Simulation summary

[DFT-r2SCAN] Ba2CuAu6In (C2/m): DOS at the Fermi level (SOC included) = 0.40 per eV per atom
[DFT-r2SCAN] Hf3Al7 (C2/m): DOS at the Fermi level (SOC included) = 0.38 per eV per atom, binding energy per atom relative to free atoms (SOC included) = 4.76 eV per atom
[DFT-r2SCAN] MgNiRhSb (F-43m): DOS at the Fermi level (SOC included) = 0.61 per eV per atom
[DFT-r2SCAN] MgPt3In2 (P2/m): DOS at the Fermi level (SOC included) = 0.28 per eV per atom
[DFT-r2SCAN] Sr6AgAu2N (P2_1/c): DOS at the Fermi level (SOC included) = 0.52 per eV per atom
[r2SCAN+rVV10] La4SbTe2S (P2/m): DOS at the Fermi level (SOC included) = 0.49 per eV per atom
[DFT-r2SCAN] Zr8Pd3Au (P4/mmm): DOS at the Fermi level (SOC included) = 0.58 per eV per atom
[r2SCAN+rVV10] Sn3Te (P4/mmm): DOS at the Fermi level (SOC included) = 0.39 per eV per atom
[DFT-r2SCAN] Mn2Pd5Au (Pbam): DOS at the Fermi level (SOC included) = 0.62 per eV per atom
[DFT-r2SCAN] Ni2HfGe (Cmcm): DOS at the Fermi level (SOC included) = 0.58 per eV per atom
[DFT-r2SCAN] V2Ir3Pt3 (Pm): DOS at the Fermi level (SOC included) = 0.73 per eV per atom, binding energy per atom relative to free atoms (SOC included) = 5.95 eV per atom
[r2SCAN+rVV10] KAg2AmTe4 (I4mm): DOS at the Fermi level (SOC included) = 0.45 per eV per atom
[r2SCAN+rVV10] BaSr3Pt (Cmc2_1): DOS at the Fermi level (SOC included) = 0.67 per eV per atom
[DFT-r2SCAN] Ca2NiIrN2 (Pmmm): DOS at the Fermi level (SOC included) = 0.39 per eV per atom, binding energy per atom relative to free atoms (SOC included) = 4.86 eV per atom
[DFT-r2SCAN] PdAg5Au2 (Cm): DOS at the Fermi level (SOC included) = 0.25 per eV per atom
[DFT-r2SCAN] Sc2PtGa2 (P4/mbm): DOS at the Fermi level (SOC included) = 0.55 per eV per atom
[DFT-r2SCAN] NiRhPt (Cmcm): DOS at the Fermi level (SOC included) = 1.14 per eV per atom, binding energy per atom relative to free atoms (SOC included) = 5.04 eV per atom
[DFT-r2SCAN] Y5PuS6 (C2/m): DOS at the Fermi level (SOC included) = 0.51 per eV per atom
[r2SCAN+U] Ag2NiNpO6 (R-3): DOS at the Fermi level (SOC included) = 0.43 per eV per atom
[DFT-r2SCAN] Zr2PtZn16 (R3m): DOS at the Fermi level (SOC included) = 0.28 per eV per atom, binding energy per atom relative to free atoms (SOC included) = 2.36 eV per atom
[DFT-r2SCAN] Ta3NiB7 (Cmcm): DOS at the Fermi level (SOC included) = 0.30 per eV per atom, binding energy per atom relative to free atoms (SOC included) = 6.95 eV per atom
[DFT-r2SCAN] V6WMo3 (P2_1/m): DOS at the Fermi level (SOC included) = 0.87 per eV per atom
[DFT-r2SCAN] CaNiPt (Imma): DOS at the Fermi level (SOC included) = 0.89 per eV per atom, binding energy per atom relative to free atoms (SOC included) = 4.58 eV per atom
[DFT-r2SCAN] W3Mn3B4 (Amm2): DOS at the Fermi level (SOC included) = 0.30 per eV per atom, binding energy per atom relative to free atoms (SOC included) = 6.12 eV per atom
[DFT-r2SCAN] NaPdPb (Fmmm): DOS at the Fermi level (SOC included) = 0.38 per eV per atom
[r2SCAN+rVV10] AlCr4Te8 (F-43m): DOS at the Fermi level (SOC included) = 0.30 per eV per atom
[DFT-r2SCAN] CuSb (Cmcm): DOS at the Fermi level (SOC included) = 0.31 per eV per atom
[DFT-r2SCAN] Cu2Au3Zn (Cmmm): DOS at the Fermi level (SOC included) = 0.29 per eV per atom
[DFT-r2SCAN] AuZn4Ga (Imma): DOS at the Fermi level (SOC included) = 0.24 per eV per atom
[DFT-r2SCAN] Sc2Pd4InSn (R-3m): DOS at the Fermi level (SOC included) = 0.47 per eV per atom
[r2SCAN+rVV10] SrBi5 (Cmmm): DOS at the Fermi level (SOC included) = 0.54 per eV per atom
[DFT-r2SCAN] HfVCo (Amm2): DOS at the Fermi level (SOC included) = 0.82 per eV per atom, binding energy per atom relative to free atoms (SOC included) = 5.29 eV per atom